* reaction Ru(C2H5)Cp(CO)2* → Ru(C2H5)Cp(CO)* + CO* on Ru(0001) precovered with 1.9 (Cp) per nm², 1.59 nm² cell: harmonic transition-state theory on optB88-vdW//rev-vdW-DF2 (remark: the same calculation in rev-vdW-DF2 missed its lab check on clean surfaces' barriers; may be too fast, as any rise to the separated fragments isn't counted) log10 of the forward rate coefficient in s⁻¹ at 200 °C 13.0, log10 of the forward rate coefficient in s⁻¹ at 300 °C 13.1, log10 of the forward rate coefficient in s⁻¹ at 400 °C 13.1, decadic logarithm of the reactive sticking coefficient at 300 °C in the absence of blocking by the layer 0.0
* *NHN → *N2 + *H over Rh(111): harmonic transition-state theory on rev-vdW-DF2 (remark: this method missed its lab check on barriers; the saddle is mainly another motion than the bond's breaking) log10 of the forward rate coefficient in s⁻¹ at 200 °C 7.1, log10 of the forward rate coefficient in s⁻¹ at 300 °C 8.3, log10 of the forward rate coefficient in s⁻¹ at 400 °C 9.2, common logarithm of the rate constant of the back reaction in s⁻¹ per site, at 300 °C and unit coverages -3.0
* CCHCH2CHCCH2CH2CHO* + O* → CCHCH2CHCCH2CH2CO* + OH* step on the (111) surface of Ir: harmonic transition-state theory on rev-vdW-DF2 (remark: this method missed its lab check on barriers) log10 of the forward rate constant in site⁻¹ s⁻¹ at 200 °C and unit coverages 7.4, log10 of the forward rate constant in site⁻¹ s⁻¹ at 300 °C and unit coverages 8.4, log10 of the forward rate constant in site⁻¹ s⁻¹ at 400 °C and unit coverages 9.2, common logarithm of the rate constant of the back reaction in s⁻¹ per site, at 300 °C and unit coverages 3.0
* *CH2C(C)CH2 → *CH2C(C)CH + *H over Mo(111): harmonic transition-state theory on rev-vdW-DF2 (remark: this method missed its lab check on barriers) log10 of the forward rate coefficient in s⁻¹ at 200 °C 9.1, log10 of the forward rate coefficient in s⁻¹ at 300 °C 9.8, log10 of the forward rate coefficient in s⁻¹ at 400 °C 10.3, common logarithm of the rate constant of the back reaction in s⁻¹ per site, at 300 °C and unit coverages 4.8
* CH3N(CH)CH2CH2N(CH2)CH3* dissociation to CH3N(C)CH2CH2N(CH2)CH3* + H* on the CoAl(110) surface exposing both Al and Co: harmonic transition-state theory on optB88-vdW//rev-vdW-DF2 (remark: the same calculation in rev-vdW-DF2 missed its lab check on barriers) log10 of the forward rate coefficient in s⁻¹ at 200 °C 11.8, log10 of the forward rate coefficient in s⁻¹ at 300 °C 12.3, log10 of the forward rate coefficient in s⁻¹ at 400 °C 12.6, common logarithm of the rate constant of the back reaction in s⁻¹ per site, at 300 °C and unit coverages -1.7
* decomposition of adsorbed CH2C(C)NC to adsorbed CH2CC and adsorbed CN on Co/Si-terminated CoSi(100): harmonic transition-state theory on RPBE//rev-vdW-DF2 log10 of the forward rate coefficient in s⁻¹ at 200 °C 4.9, log10 of the forward rate coefficient in s⁻¹ at 300 °C 6.6, log10 of the forward rate coefficient in s⁻¹ at 400 °C 7.7, common logarithm of the rate constant of the back reaction in s⁻¹ per site, at 300 °C and unit coverages 7.2
* reaction Ru(CH3C(O)CC(CH3)O)(acac)(CO)2* → Ru(acac)(CO)2* + CH3C(O)CC(CH3)O* on Ru/Si-terminated CsCl-type RuSi(110), acac: acetylacetonate: harmonic transition-state theory on r²SCAN+rVV10//rev-vdW-DF2 (remark: the same calculation in rev-vdW-DF2 missed its lab check on barriers) log10 of the forward rate coefficient in s⁻¹ at 200 °C 12.0, log10 of the forward rate coefficient in s⁻¹ at 300 °C 12.1, log10 of the forward rate coefficient in s⁻¹ at 400 °C 12.1, common logarithm of the rate constant of the back reaction in s⁻¹ per site, at 300 °C and unit coverages 4.9
* H loss from adsorbed MoO(NH2) to give MoO(NH)* and H* on β-Mo2N(001) with Mo/N termination: harmonic transition-state theory on RPBE//rev-vdW-DF2 (remark: the program warned about an electronic state) log10 of the forward rate coefficient in s⁻¹ at 200 °C 2.3, log10 of the forward rate coefficient in s⁻¹ at 300 °C 4.2, log10 of the forward rate coefficient in s⁻¹ at 400 °C 5.6, common logarithm of the rate constant of the back reaction in s⁻¹ per site, at 300 °C and unit coverages 2.7